Computed values

When the (010) facet of Ca3YZr2N6 (space group C2/m, monoclinic) (film thickness 5.0 Å) is calculated with r²SCAN+D3(BJ), the DOS near E_F (about ±0.2 eV) is 0.573 states/eV per atom.